First-principles data

formula	symmetry	system	measured	method	remark	E<sub>surf</sub> [J/m2]
cubic NiGe<sub>2</sub>(1 1 0) slab	Fm-3m, no. 225	t<sub>film</sub> = 10.0 Å	-	PBEsol	-	1.03
eta-AuSn<sub>4</sub>(0 1 0) slab	Ccce, no. 68	t<sub>film</sub> = 17.6 Å	-	PBEsol	-	0.47
trigonal NaLi<sub>2</sub>LaP<sub>2</sub>(11-20) slab	P-3m1, no. 164	t<sub>film</sub> = 4.3 Å	-	r²SCAN+SOC	doubtful: it includes the strain energy of another functional's geometry	0.76
orthorhombic NiGe(1 1 0) slab	Pnma, no. 62	t<sub>film</sub> = 5.8 Å	-	optB86b-vdW	doubtful: it includes the strain energy of another functional's geometry	1.81
triclinic Au<sub>3</sub>Ge<sub>2</sub>(0 1 0) slab	P-1, no. 2	t<sub>film</sub> = 10.5 Å	-	HSE06	doubtful: it includes the strain energy of another functional's geometry	0.51
Sc2InSe	P63/mmc	(11-20) surface, 3.6 Å film	-	r2SCAN	-	0.97
hexagonal MnCuGa(10-10) slab	P6<sub>3</sub>/mmc, no. 194	t<sub>film</sub> = 10.6 Å	-	PBEsol	-	1.90
monoclinic CrRu<sub>2</sub>(0 0 1) slab	C2/m, no. 12	t<sub>film</sub> = 18.1 Å	-	r2SCAN	doubtful: it includes the strain energy of another functional's geometry	3.14
CaZn3Al	I4mm	(100) surface, 4.2 Å film	-	HSEsol	doubtful: it includes the strain energy of another functional's geometry	0.99
CuIn2AsSe2	I-4m2	(100) surface, 6.3 Å film	-	PET-MAD-S 1.6 (machine-learned potential)	-	0.57
TiRu5Si4	P4/mmm	(110) surface, 4.2 Å film	-	HSE06	doubtful: it includes the strain energy of another functional's geometry	2.23
CsAgS3	C2/c	(001) surface, 10.3 Å film	-	SCAN+rVV10	doubtful: it includes the strain energy of another functional's geometry	0.23
AlP	P42/mnm	(001) surface, 7.8 Å film	-	WC	doubtful: it includes the strain energy of another functional's geometry	0.91
tetragonal BaPdCuSb<sub>2</sub>(1 0 0) slab	P4/nmm, no. 129	t<sub>film</sub> = 9.3 Å	-	r2SCAN	-	0.68
hexagonal TaSi<sub>2</sub>(11-20) slab	-	t<sub>film</sub> = 5.6 Å	-	PBEsol	-	2.59
orthorhombic CsRbTe<sub>3</sub>(1 1 0) slab	Cmc2<sub>1</sub>, no. 36	t<sub>film</sub> = 20.5 Å	-	PET-OMat-S (machine-learned potential)	-	0.10
rhombohedral RuNi<sub>2</sub>Cu(11-20) slab	R3m, no. 160	t<sub>film</sub> = 3.8 Å	-	GAM	doubtful: it includes the strain energy of another functional's geometry	2.19
orthorhombic Cd<sub>3</sub>HgSe<sub>4</sub>(1 1 0) slab	Pmc2<sub>1</sub>, no. 26	t<sub>film</sub> = 11.3 Å	-	vdW-DF-cx	doubtful: it includes the strain energy of another functional's geometry	0.35
NbMoN	P4/nmm	(100) surface, 12.3 Å film	-	HSE06	doubtful: it includes the strain energy of another functional's geometry	3.33
trigonal RaAs<sub>2</sub>O<sub>6</sub>(11-20) slab	P-31m, no. 162	t<sub>film</sub> = 9.9 Å	-	PBEsol	doubtful: the cell isn't fully relaxed	0.64
orthorhombic La<sub>5</sub>IrGa<sub>2</sub>(1 0 0) slab	Pbam, no. 55	t<sub>film</sub> = 19.8 Å	-	r2SCAN	-	0.74
hexagonal RhAl<sub>3</sub>(11-20) slab	P6<sub>3</sub>/mmc, no. 194	t<sub>film</sub> = 10.6 Å	-	r2SCAN	-	1.31
orthorhombic In<sub>4</sub>GaP<sub>4</sub>As(1 0 0) slab	Imm2, no. 44	t<sub>film</sub> = 8.2 Å	-	HSE06	-	0.65
tetragonal LaAu<sub>2</sub>GaSn(1 0 0) slab	P4/nmm, no. 129	t<sub>film</sub> = 6.8 Å	-	HSE06	doubtful: it includes the strain energy of another functional's geometry	1.04
orthorhombic Mn<sub>5</sub>Ga<sub>6</sub>(0 1 0) slab	Immm, no. 71	t<sub>film</sub> = 9.2 Å	-	SevenNet-l3i5 (machine-learned potential)	-	1.37
tetragonal W<sub>2</sub>Mo(1 0 1) slab	I4/mmm, no. 139	t<sub>film</sub> = 11.9 Å	-	r²SCAN+SOC	-	3.89
tetragonal Cu<sub>8</sub>Sn(0 0 1) slab	I4/mmm, no. 139	t<sub>film</sub> = 7.4 Å	-	HSE06	doubtful: it includes the strain energy of another functional's geometry	1.17
hexagonal WRuB<sub>4</sub>(11-20) slab	P-6m2, no. 187	t<sub>film</sub> = 8.7 Å	-	LDA	doubtful: it includes the strain energy of another functional's geometry	3.64
mitrofanovite Pt<sub>3</sub>Te<sub>4</sub>(11-20) slab	-	t<sub>film</sub> = 8.0 Å	-	PET-MAD-S 1.6 (machine-learned potential)	-	0.88
orthorhombic CaNiGa<sub>2</sub>(0 0 1) slab	Cmcm, no. 63	t<sub>film</sub> = 6.9 Å	-	r²SCAN+rVV10	-	1.39
cubic PtPdCu<sub>2</sub>(1 1 0) slab	Fm-3m, no. 225	t<sub>film</sub> = 10.5 Å	-	LDA	doubtful: it includes the strain energy of another functional's geometry	1.99
hexagonal Pt(10-10) slab	P6<sub>3</sub>/mmc, no. 194	t<sub>film</sub> = 9.5 Å	Pt (Fm-3m): mean surface energy 2.28 J/m² (solid at melting point)	HSE06	doubtful: it includes the strain energy of another functional's geometry	1.25